polar orthorhombic (Pca21) ZrO2 with La on 6.25% of the cation sites and compensating vacancies on 1.56% of the O sites, biaxially strained (-3%) (001) film, one Zr30La2O63 special quasi-random supercell, monodomain state, direction 1 the long axis and direction 3 the polar axis, with P measured from fluorite by PBEsol (remark: not checked against measurements) → piezoelectric constant e31 -0.33 C/m², piezoelectric constant e32 -1.78 C/m², piezoelectric constant e15 0.05 C/m², piezoelectric constant e24 0.86 C/m²
a free-standing (011) film of 8 cation layers cut from polar orthorhombic (Pca21) ZrO2, polar axis c, in-plane lattice relaxed, with areas as cut, with 1 × (OH⁻ added on the positive face and H⁺ added on the negative face) per 38 Å² cell by one-shot HSE06 on r2SCAN+rVV10 orbitals and geometries (remark: this method missed its lab check; sensitive to the arrangement of H; the k-mesh can miss a band edge) → ionisation energy (from the bulk band edge, polarization's positive face) 7.90 eV, ionisation energy (from the bulk band edge, polarization's negative face) 7.05 eV